{"compound": "clean Rh(111)", "system": "surface Rh atom (bonded to 9 Rh, and to S of the adsorbate; 0.1 Å above the adsorbate-free surface's top heavy atom; one of 2 alike) beside intact adsorbed SF4, coverage 1.01 per nm²", "method": "r2SCAN on r2SCAN+rVV10 geometries", "ground-state partial charge on Rh from Bader analysis [e]": 0.00, "net Bader charge of the core-ionized rhodium atom, core-hole charge included [e]": -0.11}